1. YAgFr2Br2Cl4 in I4/mmm: DFT (PBEsol) enthalpy of formation -1.82 eV per atom
2. Ga3AlCo4Y2 in Amm2, constrained to the Y2Rh4AlGa3 lattice: r2SCAN+rVV10 calculated energy gap 0.00 eV